DFT results

[revPBE] α-Dy (remark: 4f moments left out): spin moment per Dy atom = 0.00 Bohr magnetons [experimental value: ordered moment 9.5 μB (hexagonal, for Dy, neutron diffraction)]